According to r²SCAN, an O atom (neighbours Ga at 1.79 Å (which has 4 O), Ga at 1.80 Å (3 O); 2.81 Å from the defect) at an O vacancy holding one H (charge -1; as H on metal; the missing O was bonded to 2 In, 1 Ga and 1 Zn; nearest metals Ga at 1.7 Å, Zn at 2.6 Å, In at 2.6 Å, In at 3.0 Å and Zn at 3.4 Å) in amorphous InGaZnO4 of low density (4.75 g/cm³) (remark: not checked against measurements; a learned potential made the glass; it may ionize in a larger cell; metals trap two of the electrons, and in HSE06 such forms are almost never as stable as charge +1; includes a lasting rearrangement of the glass; without the cell's charged background, about 0.2 eV higher per unit of positive charge; with the core hole its sign may differ) has a ΔE_B(O 1s, initial state) with respect to the pristine-film O average of -0.85 eV and a ΔE_B(O 1s, initial state) with respect to the same site in the defect-free cell of -0.97 eV.

At the rev-vdW-DF2//r2SCAN+rVV10 level, the reaction [C4H7O2]* + HfCl4 → Cl* + [C4H7O2]HfCl3 at a full inhibitor layer of butanoic acid (bound by nPrCOOH + OH* → C4H7O2* + H2O; 3.4 per nm²) on amorphous SiO2 with 4.1 OH per 100 Å² of surface (cell footprint 1.45 nm²) (remark: not checked against measurements; one patch of a glass that a learned potential made; the separated products may be too high; the slab has a lower form) shows a reaction energy from the separated reactants to the separated products of 0.41 eV.